First-principles data

DFT-PBEsol predicts that a chlorine-for-sulfur substitution in ordered CdS0.5Se0.5 (space group P4/mmm) (1 out of 8) has a calculated HOMO-LUMO gap of 0.000 eV.

DFT-r2SCAN predicts that Pt (space group Fm-3m) (remark: doubtful) has an electronic DOS in a window of about ±0.4 eV centered on the Fermi energy of 1.474 states/eV per atom.

DFT-r2SCAN predicts that a neutral Al vacancy (site 1 of 3) in ZnAl6 (space group R-3m) (28-atom cell) has an electronic DOS in a window of about ±0.4 eV centered on the Fermi energy of 0.365 states/eV per atom.

DFT-r2SCAN predicts that an oxygen-for-nitrogen substitution in As2 In3 N1 (space group P3m1) (1 out of 4) has an a of 4.185 Å, a cell length c of 9.930 Å, a mean dopant-site bond length (CN = 4) of 2.537 Å and an atomic volume change ΔΩ/Ω_0 of 3.361 %.

rev-vdW-DF2 gives an ultrathin sheet of α-MoO3 (2L) a CBM depth below vacuum of 6.99 eV. Measurements on MoO3 (Pnma) find an electron affinity of 6.4 eV.

DFT-PBE predicts that the (11-20) surface of RhCo (space group P-6m2) (9.3 Å film) has a net magnetization of 1.35 μB/atom.

WC predicts that ordered LaTa0.5Nb0.5O4 (space group C2) has a calculated largest spacing between adjacent energy levels near the Fermi level of 3.746 eV and a calculated HOMO-LUMO gap of 3.746 eV.

DFT-r2SCAN gives substitutional silver in hcp Mg (space group P6_3/mmc) (dopant: Ag, 6.25%) an electronic DOS in a window of about ±0.4 eV centered on the Fermi energy of 0.350 states/eV per atom.

DFT-r2SCAN predicts that the (0 1 0) Mn1 W1 surface (space group Cmm2) (d_slab = 4.2 Å) (remark: doubtful: it includes the strain energy of another functional's geometry) has a surface energy γ of 2.85 J m⁻².

DFT-PBEsol predicts that a zirconium-for-scandium substitution (site 2 of 2) in Al1 O3 Sc1 (space group R3) (1 out of 8) (remark: doubtful) has a cell length c of 13.54 Å, a mean dopant-site bond length (CN = 6) of 2.149 Å and an atomic volume change ΔΩ/Ω_0 of 0.946 %.

DFT-r2SCAN gives the (11-20) ordered Ga0.5Al1.5O3 surface (space group R-3) (d_slab = 4.9 Å) a mean NN distance of 1.775 Å, a film thickness (nucleus to nucleus) of 4.185 Å and a minimum distance between any two atoms of 1.732 Å.

PBE0@PBE gives the (0 1 0) Cd2 Se1 Te2 Zn1 surface (space group Imm2) (d_slab = 4.3 Å) an ionisation energy of 6.00 eV.

DFT-PBE gives an oxygen-for-fluorine substitution in F2 H1 Li1 (space group R-3m) (1 out of 16) (remark: doubtful) an energy of substitution of 4.10 eV.

DFT (LDA) gives a germanium-for-silicon substitution in MnP-type PtSi (dopant: Ge, 6.25%) an electronic DOS in a window of about ±0.4 eV centered on the Fermi energy of 0.239 states/eV per atom.

DFT-r2SCAN predicts that the (11-20) C1 Ge1 Si1 Sn1 surface (space group R3m) (d_slab = 3.8 Å) has a CBM depth below vacuum of 4.04 eV.

DFT-PBE predicts that the (010) surface of InAlSb2 (space group Cm) (8.6 Å film) has a surface energy γ of 0.28 J m⁻².